Computed values

BaCaAu2In2 in P-3m1, 197Au Mössbauer spectrum by r²SCAN -> quadrupole splitting (Au) 2.19 mm/s, field gradient Vzz (Au) 20.7 ×10²¹ V/m², field gradient's asymmetry (Au) 0.00
yttrium zirconium iridium oxide YZrIrO6 in No. 163, 193Ir Mössbauer parameters by r²SCAN -> quadrupole splitting (Ir) 3.07 mm/s, field gradient Vzz (Ir) 19.7 ×10²¹ V/m², field gradient's asymmetry (Ir) 0.25
Y4IrIn3 in P4/mmm, 193Ir Mössbauer spectrum by r²SCAN -> quadrupole splitting (Ir) 1.16 mm/s, field gradient Vzz (Ir) 7.50 ×10²¹ V/m², field gradient's asymmetry (Ir) 0.00
Hf2FeZn in P4/mmm by r2SCAN + SOC -> magnetic anisotropy constant 1.43 MJ/m³, magnetic anisotropy energy 0.60 meV per magnetic atom
lithium gold oxide Li3AuO3 in No. 136, 197Au Mössbauer parameters by r²SCAN -> quadrupole splitting (Au) 1.35 mm/s, field gradient Vzz (Au) 12.2 ×10²¹ V/m², field gradient's asymmetry (Au) 0.55
barium ruthenium gold nitride Ba2RuAuN in No. 123, 197Au Mössbauer parameters by r2SCAN+rVV10 -> quadrupole splitting (Au) 0.27 mm/s, field gradient Vzz (Au) 2.56 ×10²¹ V/m², field gradient's asymmetry (Au) 0.00
Pm-3m CoGa(110)/P3121 GeO2(10-11) interface by r2SCAN+rVV10 -> interface dipole -0.37 eV
YbTcSi2O7 in No. 5 by r2SCAN shifted to the HSE06 gap -> direct absorption at 589 nm 0.56 per μm, efficiency of an ideal solar cell 0.5 μm thick by direct absorption 17.8 %
full-Heusler Ni2HfSn by MS2 -> formation energy -0.5 eV/atom
P42/nmc ZrO2(101) on R-3m GeSb2Te4(0001) by r2SCAN+rVV10 with HSE06 band edges (remark: this method missed its lab check) -> conduction offset (film less substrate) 2.13 eV
LiNbO3-type magnesium metatitanate, Ti_i defect, growth conditions giving the lowest defect formation energy by r2SCAN with HSE06 band edges (remark: further charges may be stable) -> formation energy with Fermi level in mid gap -2.87 eV
strontium gold nitride Sr6AuN in No. 12 by r2SCAN+rVV10 -> field gradient Vzz (Au) 9.69 ×10²¹ V/m², field gradient's asymmetry (Au) 0.98, quadrupole coupling size (Au) 128 MHz, highest NQR line (Au) 73.6 MHz, field gradient Vzz (N) 0.25 ×10²¹ V/m², field gradient's asymmetry (N) 0.81
AgTeSeO6 in No. 15 by r²SCAN -> volume 13 Å³/atom
AgAsTeO6 in No. 163, Te_As defect, Δμ from equilibrium with the host's decomposition products by r2SCAN with HSE06 band edges (remark: further charges may be stable) -> formation energy with Fermi level in mid gap 0.52 eV
barium niobium oxide Ba2Nb2O7 in No. 36, O_i defect by r2SCAN with HSE06 band edges -> unpaired electrons (charge +2) 0.00
Ba2ZnSi2O7 in No. 15, Va_O defect, frac. coords [0.2, 0.16, 0.76], Wyckoff symbol 8f by r2SCAN with HSE06 band edges (remark: further charges may be stable) -> transition level above valence band (+2/0) 2.70 eV, transition level below conduction band (+2/0) 3.22 eV
Ga0.25Fe0.75N in No. 216, randomly mixed alloy by r²SCAN -> mean sizes of spin moments in atomic spheres (Fe) 3.25 μB, mean sizes of spin moments in atomic spheres (N) 0.05 μB
Rb2Hg2PdBr2Cl6 in No. 12 by r2SCAN+rVV10 -> quadrupole coupling size (Hg) 455 MHz, highest NQR line (Hg) 230 MHz
intermetallic Ba4AgIn in No. 15 by r²SCAN -> spin polarisation of current 5 %
EuHfS3 in Pnma by r2SCAN+U -> Neel temperature 3.3 K, mean field temperature 4.2 K, Curie Weiss temperature -0.86 K, magnon bandwidth 0.40 meV, slowest magnon speed 0.07 km/s
FrCmSe4 in No. 125 by r2SCAN + SOC -> magnetic anisotropy constant -0.16 MJ/m³, magnetic anisotropy energy -0.18 meV per magnetic atom
ferric sulphate in No. 148, at 300 kelvin by r2SCAN+U -> lattice thermal conductivity (a) 1.8 W/(m K), lattice thermal conductivity (b) 1.8 W/(m K), lattice thermal conductivity (c) 1.8 W/(m K)
zinc platinum fluoride ZnPtF6 in No. 148, Co_Zn defect, growth conditions giving the lowest defect formation energy by r2SCAN with HSE06 band edges (remark: further charges may be stable) -> formation energy with Fermi level in mid gap 0.00 eV
Hf5Co2Pt in I4/mcm by r²SCAN -> field gradient Vzz (Pt) 2.92 ×10²¹ V/m², field gradient's asymmetry (Pt) 0.00
BaAu2SiS4 in No. 23 by r2SCAN+rVV10 -> rms displacement along one axis at 298 K (Ba) 0.143 Å, rms displacement along one axis at 298 K (Au) 0.133 Å, rms displacement along one axis at 298 K (Si) 0.110 Å, rms displacement along one axis at 298 K (S) 0.126 Å
rubidium bismuth osmium oxide RbBiOsO6 in No. 149 by r2SCAN shifted to the HSE06 gap -> refractive index at 589 nm 1.09
La3Al2CrO9 in P-3m1 by r2SCAN + SOC -> magnetic anisotropy constant 0.011 MJ/m³
zirconium titanium nitride ZrTiN in No. 12 by r²SCAN -> shear modulus 83.5 GPa, universal anisotropy index 2.3
calcium osmium silicide CaOs4Si2 in No. 65 by r²SCAN -> field gradient Vzz (Si) -0.36 ×10²¹ V/m², field gradient's asymmetry (Si) 0.34
B-ended ScB2(0001) (aluminium diboride type) with an Au(111) overlayer by r2SCAN+rVV10 -> work of adhesion (at most twice the metal's surface energy) 1.95 J/m²
strontium iron gold phosphide SrFeAuP in No. 129 by r²SCAN -> Neel temperature 277 K, slowest magnon speed 17 km/s
barium gallium oxide BaGa4O7 in No. 31, Pr_Ba defect, growth conditions giving the lowest defect formation energy by r2SCAN with HSE06 band edges -> formation energy with Fermi level in mid gap 0.02 eV